DFT results

OFR2 run on rhombohedral Hf2AlC in No. 166 finished: volume = 16 Å^3/atom
BEEF-vdW run on trigonal ZrMoSe3Te in No. 156, at a pressure of 4 GPa finished: volume = 23 Å^3/atom
r2SCAN run on cubic NaYRuH6 in No. 216 finished: ε_s = 12
vdW-DF2 run on tetragonal MgAg2TiS4 in No. 121 finished: volume = 25 Å^3/atom